Simulation summary

r2SCAN meta-GGA predicts that Ta3V14S32 [P-3m1] has a mean surface energy of the equilibrium morphology of 0.27 J/m2, a surface area fraction of the dominant form on the equilibrium crystal shape of 47 %, an equilibrium morphology flatness of 1.84, a degree of elongation of the equilibrium particle shape of 1, an equilibrium crystal shape (ECS) sphericity Ψ of 0.87 and an E$_{form}$ (5 nm NP) of -1.060 eV/atom. r2SCAN meta-GGA gives W$_4$V$_5$S [Cmcm, no. 63] a mean surface energy of the equilibrium morphology of 2.16 J/m2, a surface area fraction of the dominant form on the equilibrium crystal shape of 49 %, an equilibrium morphology flatness of 1.96, a degree of elongation of the equilibrium particle shape of 1.04, an equilibrium crystal shape (ECS) sphericity Ψ of 0.83 and an E$_{form}$ (5 nm NP) of -0.009 eV/atom. r2SCAN meta-GGA gives Sc$_7$B$_2$N$_5$H$_2$ [R3m, no. 160] a mean surface energy of the equilibrium morphology of 1.14 J/m2, a surface area fraction of the dominant form on the equilibrium crystal shape of 50 %, an equilibrium morphology flatness of 2.41, a degree of elongation of the equilibrium particle shape of 1, an equilibrium crystal shape (ECS) sphericity Ψ of 0.75 and an E$_{form}$ (5 nm NP) of -1.533 eV/atom. r²SCAN+U+rVV10 predicts that Li2MoO4 [Fd-3m] has a mean surface energy of the equilibrium morphology of 0.70 J/m2, an equilibrium morphology flatness of 1, a degree of elongation of the equilibrium particle shape of 1, an equilibrium crystal shape (ECS) sphericity Ψ of 0.94 and an E$_{form}$ (5 nm NP) of -2.156 eV/atom. r2SCAN meta-GGA predicts that Ga$_3$Yb [P6$_3$/mmc, no. 194] has a mean surface energy of the equilibrium morphology of 0.98 J/m2, a surface area fraction of the dominant form on the equilibrium crystal shape of 45 %, an equilibrium morphology flatness of 1, a degree of elongation of the equilibrium particle shape of 1, an equilibrium crystal shape (ECS) sphericity Ψ of 0.96 and an E$_{form}$ (5 nm NP) of -0.343 eV/atom. r2SCAN meta-GGA predicts that TlNbV2O8 [P21/m] has a mean surface energy of the equilibrium morphology of 0.18 J/m2, a surface area fraction of the dominant form on the equilibrium crystal shape of 64 %, an equilibrium morphology flatness of 3.9, a degree of elongation of the equilibrium particle shape of 1.02 and an E$_{form}$ (5 nm NP) of -2.400 eV/atom. r2SCAN meta-GGA gives calcium magnesium nitride (CaMg$_2$N$_2$) [P$\bar{3}$m1, no. 164] (face: (0 0 1)) a mean surface energy of the equilibrium morphology of 1.02 J/m2, a surface area fraction of the dominant form on the equilibrium crystal shape of 78 %, an equilibrium morphology flatness of 1.18, a degree of elongation of the equilibrium particle shape of 1, an equilibrium crystal shape (ECS) sphericity Ψ of 0.84 and an E$_{form}$ (5 nm NP) of -0.861 eV/atom. r²SCAN+D4 predicts that CuAgSb$_2$Se$_4$ [P2$_1$/m, no. 11] has a mean surface energy of the equilibrium morphology of 0.36 J/m2, a surface area fraction of the dominant form on the equilibrium crystal shape of 29 %, an equilibrium morphology flatness of 1.16, a degree of elongation of the equilibrium particle shape of 1.16, an equilibrium crystal shape (ECS) sphericity Ψ of 0.91 and an E$_{form}$ (5 nm NP) of -0.151 eV/atom.